Simulation summary

PET-OMat-S (machine-learned potential) gives tetragonal Sc2Ag3 (No. 139) an elastic constant C44 of 42.92 GPa and a Poisson's ratio (Hill average) of 0.330.
MACE-MPA-0 (machine-learned potential) gives Zr4NiGa (P4/mcc) an elastic constant C44 of 42.28 GPa, a highest zone-centre vibration of the computed cell of 190.4 cm⁻¹, a Poisson's ratio (Hill average) of 0.354, a longitudinal speed of sound in a polycrystal of 4.707 km/s, a transverse speed of sound in a polycrystal of 2.240 km/s and an elastic Debye temperature of 278.4 K.
SevenNet-0 (machine-learned potential) gives hexagonal CoNi2InSb (No. 187) an elastic constant C44 of 24.30 GPa, a Poisson's ratio (Hill average) of 0.400, a longitudinal speed of sound in a polycrystal of 4.489 km/s, a transverse speed of sound in a polycrystal of 1.832 km/s and an elastic Debye temperature of 246.6 K.
PET-OMat-S (machine-learned potential) gives tetragonal Ru2Ni2Cu (No. 139) an elastic constant C44 of 147.6 GPa, a Poisson's ratio (Hill average) of 0.280, a longitudinal speed of sound in a polycrystal of 5.893 km/s, a transverse speed of sound in a polycrystal of 3.256 km/s and an elastic Debye temperature of 468.4 K.
CHGNet 0.3.0 (machine-learned potential) gives rhombohedral FeCuSbAsO6 (No. 146) an elastic constant C44 of 29.18 GPa, a highest zone-centre vibration of the computed cell of 614.4 cm⁻¹, a Poisson's ratio (Hill average) of 0.409, a longitudinal speed of sound in a polycrystal of 5.011 km/s, a transverse speed of sound in a polycrystal of 1.962 km/s and an elastic Debye temperature of 288.2 K.
SevenNet-l3i5 (machine-learned potential) gives tetragonal K2MgGeS4 (No. 121) an elastic constant C44 of 5.58 GPa, a Poisson's ratio (Hill average) of 0.312, a longitudinal speed of sound in a polycrystal of 3.760 km/s, a transverse speed of sound in a polycrystal of 1.964 km/s and an elastic Debye temperature of 223.5 K.
PET-MAD-S 1.6 (machine-learned potential) gives hexagonal Hf6PtSe2 (No. 189) an elastic constant C44 of 75.80 GPa, a Poisson's ratio (Hill average) of 0.303, a longitudinal speed of sound in a polycrystal of 4.046 km/s, a transverse speed of sound in a polycrystal of 2.152 km/s and an elastic Debye temperature of 266.1 K.
PET-OMat-S (machine-learned potential) predicts that tetragonal SrRhNiGa2 (No. 119) has an elastic constant C44 of 41.74 GPa, a Poisson's ratio (Hill average) of 0.296, a longitudinal speed of sound in a polycrystal of 4.082 km/s, a transverse speed of sound in a polycrystal of 2.196 km/s and an elastic Debye temperature of 273.2 K.
DFT (PBEsol) gives rhombohedral Sc2Te3 (No. 148) an elastic constant C44 of 31.32 GPa, a Poisson's ratio (Hill average) of 0.220, a longitudinal speed of sound in a polycrystal of 3.660 km/s, a transverse speed of sound in a polycrystal of 2.193 km/s and an elastic Debye temperature of 235.8 K.
PET-OMAD-S (machine-learned potential) predicts that tetragonal SrAg4 (No. 139) has an elastic constant C44 of 17.20 GPa, a Poisson's ratio (Hill average) of 0.408, a longitudinal speed of sound in a polycrystal of 3.089 km/s, a transverse speed of sound in a polycrystal of 1.218 km/s and an elastic Debye temperature of 146.1 K.
r2SCAN meta-GGA gives tetragonal YFe4As2 (No. 136) (remark: doubtful) an elastic constant C44 of 5.96 GPa, a Poisson's ratio (Hill average) of 0.417, a longitudinal speed of sound in a polycrystal of 4.631 km/s, a transverse speed of sound in a polycrystal of 1.746 km/s and an elastic Debye temperature of 238.0 K.
PET-OMAD-S (machine-learned potential) predicts that rhombohedral Mg4PdAu2 (No. 166) has an elastic constant C44 of 31.93 GPa, a Poisson's ratio (Hill average) of 0.309, a longitudinal speed of sound in a polycrystal of 3.859 km/s, a transverse speed of sound in a polycrystal of 2.027 km/s and an elastic Debye temperature of 255.8 K.
DFT (PBEsol) predicts that Cs2TlMnCl6 (Fm-3m) has an elastic constant C44 of 6.74 GPa, a largest spin moment on one atom of 3.735 μB, a Poisson's ratio (Hill average) of 0.331, a longitudinal speed of sound in a polycrystal of 2.963 km/s, a transverse speed of sound in a polycrystal of 1.489 km/s and an elastic Debye temperature of 161.0 K.
PET-MAD-S 1.6+D3(BJ) (machine-learned potential) gives trigonal MgCd2STe2 (No. 156) an elastic constant C44 of 11.92 GPa, a Poisson's ratio (Hill average) of 0.352, a longitudinal speed of sound in a polycrystal of 3.606 km/s, a transverse speed of sound in a polycrystal of 1.722 km/s and an elastic Debye temperature of 184.3 K.
MACE-MPA-0 (machine-learned potential) gives tetragonal LaRhNiGa2 (No. 129) an elastic constant C44 of 26.79 GPa, a Poisson's ratio (Hill average) of 0.355, a longitudinal speed of sound in a polycrystal of 3.934 km/s, a transverse speed of sound in a polycrystal of 1.867 km/s and an elastic Debye temperature of 237.0 K.
SevenNet-0 (machine-learned potential) predicts that ScZrSe3 (P-6c2) has an elastic constant C44 of 22.66 GPa, a Poisson's ratio (Hill average) of 0.195, a longitudinal speed of sound in a polycrystal of 3.447 km/s, a transverse speed of sound in a polycrystal of 2.121 km/s and an elastic Debye temperature of 239.1 K.
PET-OMAD-S (machine-learned potential) gives rhombohedral Y2VRh3 (No. 166) an elastic constant C44 of 28.55 GPa, a highest zone-centre vibration of the computed cell of 268.8 cm⁻¹, a Poisson's ratio (Hill average) of 0.345, a longitudinal speed of sound in a polycrystal of 4.956 km/s, a transverse speed of sound in a polycrystal of 2.409 km/s and an elastic Debye temperature of 312.4 K.
SevenNet-0 (machine-learned potential) predicts that Hf3In (P63/mmc) has an elastic constant C44 of 8.20 GPa, a Poisson's ratio (Hill average) of 0.442, a longitudinal speed of sound in a polycrystal of 3.237 km/s, a transverse speed of sound in a polycrystal of 1.045 km/s and an elastic Debye temperature of 126.4 K.
PET-MAD-S 1.6+D3(BJ) (machine-learned potential) predicts that tetragonal Cs2CuAuCl2Br4 (No. 139) has an elastic constant C44 of 9.01 GPa, a Poisson's ratio (Hill average) of 0.264, a longitudinal speed of sound in a polycrystal of 2.538 km/s, a transverse speed of sound in a polycrystal of 1.438 km/s and an elastic Debye temperature of 152.5 K.
MACE-MPA-0+D3(BJ) (machine-learned potential) predicts that Sn2La3BiPb2O12 (R3) has an elastic constant C44 of 30.68 GPa, a highest zone-centre vibration of the computed cell of 555.6 cm⁻¹, a Poisson's ratio (Hill average) of 0.331, a longitudinal speed of sound in a polycrystal of 3.785 km/s, a transverse speed of sound in a polycrystal of 1.903 km/s and an elastic Debye temperature of 252.2 K.
SevenNet-l3i5 (machine-learned potential) gives hexagonal Ti5Co (No. 194) an elastic constant C44 of 19.29 GPa, a Poisson's ratio (Hill average) of 0.392, a longitudinal speed of sound in a polycrystal of 5.472 km/s, a transverse speed of sound in a polycrystal of 2.306 km/s and an elastic Debye temperature of 305.8 K.
PET-OMat-S (machine-learned potential) predicts that tetragonal Hf3Zn2In (No. 123) has an elastic constant C44 of 66.11 GPa, a Poisson's ratio (Hill average) of 0.320, a longitudinal speed of sound in a polycrystal of 3.751 km/s, a transverse speed of sound in a polycrystal of 1.930 km/s and an elastic Debye temperature of 240.0 K.
MACE-MPA-0 (machine-learned potential) predicts that rhombohedral Ba2La2CoTe2O12 (No. 148) has an elastic constant C44 of 28.50 GPa, a Poisson's ratio (Hill average) of 0.306, a longitudinal speed of sound in a polycrystal of 4.555 km/s, a transverse speed of sound in a polycrystal of 2.407 km/s and an elastic Debye temperature of 330.7 K.
MEAM (force field) predicts that CoCu4 (R-3m) has an elastic constant C44 of 45.21 GPa, a Poisson's ratio (Hill average) of 0.343, a longitudinal speed of sound in a polycrystal of 5.153 km/s, a transverse speed of sound in a polycrystal of 2.522 km/s and an elastic Debye temperature of 371.4 K.